Simulation summary

compound	system	functional	remark	result
amorphous Si3N4 surface with 4.3 NH2 nm⁻² and 4.3 NH nm⁻²	tetrakis(dimethylamido)hafnium adsorbed on a full inhibitor layer of phenol (bound by phenol → C6H5O* + H*; 1.7 per nm²), less one molecule per cell,, slab cell with a surface area of 1.16 nm²	r2SCAN+rVV10	not checked against measurements; one patch of a glass that a learned potential made; the slab has a lower form	energy change on adsorption of the intact molecule (negative if bound) -1.13 eV
bare Ru(0001)	reaction [C3H3N2]* + Ru(tmm)(CO)3 → [C3H3N2]Ru(tmm)(CO)2* + CO (Ru(tmm)(CO)3 = tricarbonyl(trimethylenemethane)ruthenium) at a full inhibitor layer of imidazole (bound by imidazole → C3H3N2* + ½ H2; 4.4 per nm²), less one molecule per cell,, 1.57 nm² cell	r2SCAN+rVV10	not checked against measurements; from a constrained structure, not a true saddle; other bonds change too; the top may be a constrained point on the way into the layer	E_TS − E(separated reactants) 1.09 eV; surface reaction barrier starting from the adsorbed state 1.91 eV
amorphous HfO2 with 6.7 OH per nm²	reaction [C4H9S]* + HfCpCl3 → Cl* + [C4H9S]Hf(C5H5)Cl2 (HfCpCl3 = trichloro(cyclopentadienyl)hafnium) at a full inhibitor layer of butanethiol (bound by BuSH + OH* → C4H9S* + H2O; 3.3 per nm²), less one molecule per cell,, 1.19 nm² cell, gas at 10 Pa	transition-state theory on optB88-vdW//r2SCAN+rVV10	not checked against measurements; an unconfirmed saddle; one patch of a glass that a learned potential made; with estimated vibrations	log10(r_net / s⁻¹) per site at 150 °C, competing reactions neglected -8.1; log10(r_net / s⁻¹) per site at 250 °C, competing reactions neglected -2.9; log10(r_net / s⁻¹) per site at 350 °C, competing reactions neglected -1.2
a-Al2O3 with a surface OH coverage of 7.2 per nm²	reaction MoCl5 → MoCl4* + Cl* at a full inhibitor layer of FC6H4NH2 (bound by FC6H4NH2 + OH* → C6H5NF* + H2O; 3.6 per nm²), less one molecule per cell,, surface cell area 1.11 nm², p = 10 Pa	transition-state theory on optB88-vdW//r2SCAN+rVV10	not checked against measurements; an unconfirmed saddle; one patch of a glass that a learned potential made; the slab has a lower form; with estimated vibrations	log10 of the surface reaction rate constant relative to the adsorbed state, k in s⁻¹, T = 400 °C 6.5
bare Cu(111)	reaction [C2H2N3]* + Ru(tmm)(CO)3 → [C2H2N3]Ru(tmm)(CO)2* + CO (Ru(tmm)(CO)3 = tricarbonyl(trimethylenemethane)ruthenium) at a full inhibitor layer of 1,2,4-triazole (bound by triazole → C2H2N3* + ½ H2; 5.4 per nm²), 1.48 nm² cell	r2SCAN+rVV10	an unconfirmed saddle	Bader charge on the reacting N atom in the transition state -1.26 e; Bader charge on the reacting Ru atom in the transition state 0.97 e; Bader charge on the reacting C atom in the transition state 1.11 e
(0001) facet of wurtzite-type ZnO bearing 5.6 bridging hydroxyl (OH) groups per square nanometer	bis(ethylcyclopentadienyl)ruthenium adsorbed on a full inhibitor layer of butanethiol (bound by BuSH + OH* → C4H9S* + H2O; 5.5 per nm²), slab cell with a surface area of 1.44 nm²	r2SCAN+rVV10	the polar slab has an unscreened field	shortest H(molecule)–H(inhibitor) distance 2.11 Å; height of the precursor Ru atom above the topmost heavy atom of the undisturbed layer 4.2 Å; q_Bader of the adsorbed molecule 0.00 e
amorphous WO3 with 4.1 OH per nm² (a model of tungsten's native oxide)	MoO2Cl2 adsorbed on a full inhibitor layer of trimethoxy(propyl)silane (bound by Si(nPr)(OMe)3 + H* → SiC5H13O2* + CH4O; 2.0 per nm²), 1.46 nm² cell, gas at 10 Pa	transition-state theory on optB88-vdW//r2SCAN+rVV10	not checked against measurements; one patch of a glass that a learned potential made; with estimated vibrations	log₁₀ of the equilibrium fractional surface coverage of the undissociated molecule at 400 °C, reactions excluded -8.4
a-SiO2 with a surface OH coverage of 4.1 per nm²	bis(N,N'-diisopropylacetamidinato)cobalt adsorbed on a full inhibitor layer of (dimethylamino)trimethylsilane (bound by SiMe3(NMe2) + H* → SiC3H9* + C2H7N; 2.8 per nm²), less one molecule per cell,, slab cell with a surface area of 1.45 nm²	HSE06-D3(BJ)//r2SCAN+rVV10	not checked against measurements; one patch of a glass that a learned potential made; the slab has a lower form	energy change on adsorption of the intact molecule (negative if bound) -0.84 eV
bare W(110)	reaction Ru(tmm)(CO)3 → Ru(tmm)(CO)2* + CO* (Ru(tmm)(CO)3 = tricarbonyl(trimethylenemethane)ruthenium) at a full inhibitor layer of butanethiol (bound by BuSH → C4H9S* + ½ H2; 6.1 per nm²), 1.48 nm² cell	rev-vdW-DF2//r2SCAN+rVV10	not checked against measurements; the inhibitors move aside, over an unknown barrier; the top may be a constrained point on the way into the layer	E_TS − E(separated reactants) 5.97 eV; shift of the transition-state energy by the inhibitor, inhibited less uninhibited surface, each at its best site 10.89 eV
bare Pt(111)	reaction C4H7O* + H2O → butanal + OH* at a full inhibitor layer of butanal (bound by butanal → C4H7O* + ½ H2; 5.4 per nm²), 1.67 nm² cell	RPBE//r2SCAN+rVV10	r2SCAN+rVV10 missed its lab check on layers' densities and losses; other bonds change too	overall reaction energy, separated reactants to separated products 0.77 eV; energy of desorption of the volatile product -1.04 eV
bare TiN(100)	bis(ethylcyclopentadienyl)ruthenium adsorbed on a full inhibitor layer of ethanethiol (bound by EtSH → C2H5S* + ½ H2; 5.0 per nm²), less one molecule per cell,, 1.78 nm² cell	transition-state theory on optB88-vdW//r2SCAN+rVV10	not checked against measurements; with estimated vibrations	Arrhenius activation energy of molecular desorption at 250 °C 1.05 eV; lg(k_des/s⁻¹), molecular desorption, T = 150 °C 5.7; lg(k_des/s⁻¹), molecular desorption, T = 250 °C 8.1; lg(k_des/s⁻¹), molecular desorption, T = 350 °C 9.7
a-InGaZnO4 with a surface OH coverage of 6.9 per nm²	reaction O-H* + RuO4 → O-RuO3(OH)*, slab cell with a surface area of 1.16 nm²	HSE06-D3(BJ)//r2SCAN+rVV10	r2SCAN+rVV10 missed its lab check on barriers; its electronic state is in doubt; one patch of a glass that a learned potential made; the slab has a lower form	surface reaction barrier starting from the adsorbed state 1.63 eV; E_TS − E(separated reactants) 0.80 eV
bare cubic TaN(100), distorted	MoCl5 adsorbed on a full inhibitor layer of pyridine (bound by pyridine → C5H4N* + ½ H2; 5.2 per nm²), less one molecule per cell,, 1.54 nm² cell	rev-vdW-DF2//r2SCAN+rVV10	not checked against measurements; its electronic state is in doubt; the adsorbed precursor is ionized, so this holds only at about one per cell; the ideal slab's distortion is peculiar to this cell	energy change on adsorption of the intact molecule (negative if bound) -1.95 eV
bare Mo(110)	reaction Ta(NtBu)(NMe2)3 → Ta(NtBu)(NMe2)2* + NMe2* (Ta(NtBu)(NMe2)3 = (tert-butylimido)tris(dimethylamido)tantalum) at a full inhibitor layer of (dimethylamino)trimethylsilane (bound by SiMe3(NMe2) → SiC5H14N* + ½ H2; 2.0 per nm²), 1.54 nm² cell	rev-vdW-DF2//r2SCAN+rVV10	not checked against measurements; the inhibitors move aside, over an unknown barrier	reaction energy from the separated reactants to the adsorbed products 1.36 eV
bare (111) face of rhodium	HfCl4 adsorbed on a full inhibitor layer of (dimethylamino)trimethylsilane (bound by SiMe3(NMe2) → SiC5H14N* + ½ H2; 2.0 per nm²), less one molecule per cell,, slab cell with a surface area of 0.99 nm²	r2SCAN+rVV10	not checked against measurements; r2SCAN+rVV10's magnetism here may be an artefact	energy change on adsorption of the intact molecule (negative if bound) -2.47 eV
pristine (100) surface of TiC	reaction Ru(EtCp)2 → C14H17Ru* + H* (by C-H scission; Ru(EtCp)2 = bis(ethylcyclopentadienyl)ruthenium), surface cell area 1.21 nm², p = 10 Pa	transition-state theory on rev-vdW-DF2//r2SCAN+rVV10	this method missed its lab check on sticking probabilities; crowded by its periodic images; the product can fall back, so it assumes a further step that takes 1 s; with estimated vibrations	log10(r_net / s⁻¹) per site at 150 °C, competing reactions neglected -14.0; log10(r_net / s⁻¹) per site at 250 °C, competing reactions neglected -14.0; log10(r_net / s⁻¹) per site at 350 °C, competing reactions neglected -14.0; log10(r_net / s⁻¹) per site at 450 °C, competing reactions neglected -14.0
Cl-passivated Si(100)-2×1 with each dimer atom bonded to one Cl	bis(cyclopentadienyl)ruthenium adsorbed, slab cell with a surface area of 1.18 nm²	rev-vdW-DF2//r2SCAN+rVV10	not checked against measurements	energy change on adsorption of the intact molecule (negative if bound) -0.50 eV
bare C54-phase TiSi2(001)	reaction C6H9* + H2 → hexyne + H* at a full inhibitor layer of 3-hexyne (bound by hexyne → C6H9* + H*; 2.6 per nm²), surface cell area 1.57 nm², p = 10 Pa	transition-state theory on rev-vdW-DF2//r2SCAN+rVV10	r2SCAN+rVV10 missed its lab check on layers' densities and losses; other bonds change too; the slab has a lower form	decadic logarithm of the reverse reaction rate constant, k in s⁻¹, at 250 °C 5.9; E_a,des of the gaseous product at 250 °C (Arrhenius) 1.92 eV; decadic logarithm of the rate constant for release of the gaseous product from the surface in s⁻¹ at 250 °C 1.6
Cu2O(100) with 5.6 bridging OH per nm² (a model of copper's native oxide), carrying the product of O-H* + Ru(EtCp)(dmpd) → O-Ru(EtCp)* + Hdmpd	reaction Ru(EtCp)* + H2 → RuH* + EtCpH, surface cell area 1.43 nm², p = 10 Pa	transition-state theory on rev-vdW-DF2//r2SCAN+rVV10	not checked against measurements; the precursor's own reaction is doubtful	E_a,des of the gaseous product at 250 °C (Arrhenius) 2.54 eV; decadic logarithm of the rate constant for release of the gaseous product from the surface in s⁻¹ at 250 °C -4.6
amorphous MoO3 with an OH density of 4.1 nm⁻², as a model of native Mo oxide	reaction O-[C6H11]* + Ru(EtCp)2 → O-Ru(EtCp)* + [C6H11]EtCp (Ru(EtCp)2 = bis(ethylcyclopentadienyl)ruthenium) at a full inhibitor layer of 3-hexyne (bound by hexyne + H* → C6H11*; 2.7 per nm²), less one molecule per cell,, slab cell with a surface area of 1.46 nm²	r2SCAN+rVV10	one patch of a glass that a learned potential made	Bader charge on the reacting O atom in the transition state -1.12 e; Bader charge on the reacting Ru atom in the transition state 0.83 e
bare (0001) face of cobalt	Mo(CO)6 adsorbed, slab cell with a surface area of 0.84 nm²	optB88-vdW//r2SCAN+rVV10	not checked against measurements; a lower, reacted state exists	energy change on adsorption of the intact molecule (negative if bound) -2.15 eV